DFT results

ZnTe (space group F-43m), (110) surface, 17.5 Å film | bond-order (force field) | surface energy σ: 0.74 J m⁻²; vs lab value: surface energy = 0.56 J/m² ((110) face, fracture energy, fracture experiments)
CaFe₂PAs(100) surface (space group I4mm, No. 107), 3.9 Å thick | PBE (remark: doubtful) | surface energy σ: 1.47 J m⁻²
AgCd(110) surface (space group Pm3̄m, No. 221), 9.4 Å thick | r²SCAN+D3(BJ) (remark: doubtful: it includes the strain energy of another functional's geometry) | surface energy σ: 1.08 J m⁻²
WMo3N4 (space group P-6m2), (11-20) surface, 5.7 Å film | PBEsol | surface energy σ: 2.67 J m⁻²
hcp Co(0001) surface (space group P6₃/mmc, No. 194), 10.1 Å thick | PBE | surface energy σ: 2.16 J m⁻²; vs lab value: Co (β (HCP), P63/mmc): mean surface energy = 2.1 J/m²
Be₂CdZnTe₃Se(010) surface (space group Cm, No. 8), 8.2 Å thick | r²SCAN (remark: doubtful: it includes the strain energy of another functional's geometry) | surface energy σ: 0.33 J m⁻²
WPt(001) surface (space group Pmma, No. 51), 5.0 Å thick | r²SCAN (remark: doubtful: it includes the strain energy of another functional's geometry) | surface energy σ: 2.24 J m⁻²
ZrTiN(100) surface (space group Pmn2₁, No. 31), 7.8 Å thick | LDA | surface energy σ: 2.70 J m⁻²
tetragonal HfO₂(100) surface, 3.5 Å thick | r²SCAN | surface energy σ: 1.09 J m⁻²
MoSi2-type FeAl₂(110) surface (space group I4/mmm, No. 139), 10.5 Å thick | PBE (remark: doubtful: it includes the strain energy of another functional's geometry) | surface energy σ: 1.88 J m⁻²
rock salt LaTe(110) surface (space group Fm3̄m, No. 225), 6.8 Å thick | PBEsol | surface energy σ: 0.79 J m⁻²
AgNiCuAl(110) surface (space group P4mm, No. 99), 6.2 Å thick | PBE (remark: doubtful: it includes the strain energy of another functional's geometry) | surface energy σ: 1.40 J m⁻²
CuPt-ordered InGaSb₂(112̄0) surface, 6.6 Å thick | MACE-MPA-0 (machine-learned potential) | surface energy σ: 0.39 J m⁻²
PtNiGe₂(100) surface (space group Pmn2₁, No. 31), 7.2 Å thick | WC (remark: doubtful: it includes the strain energy of another functional's geometry) | surface energy σ: 1.48 J m⁻²
Cd₂SeS(100) surface (space group Pmn2₁, No. 31), 4.3 Å thick | PBE | surface energy σ: 0.24 J m⁻²
SrAgAs(112̄0) surface (space group P6₃/mmc, No. 194), 4.4 Å thick | LDA | surface energy σ: 0.98 J m⁻²